DFT results

Within r2SCAN+rVV10, the HBr adsorption complex on clean Mo(110) (intact molecule, surface coverage 0.89 nm^-2) (remark: at best metastable, as a reacted form is lower in r2SCAN+rVV10) is found to have a shortest bond from adsorbate Br to surface Mo of 2.73 Å and a largest change in Br–H bond distance upon adsorption of 0.062 Å.
HBr(ads) on Mo3Si(110) with Si termination was studied in rev-vdW-DF2 (remark: some starts fell apart, so it may be short-lived), where its shortest Br–Mo bond length between adsorbate and surface equals 2.84 Å and its intramolecular Br–H bond length of the adsorbed species equals 1.46 Å.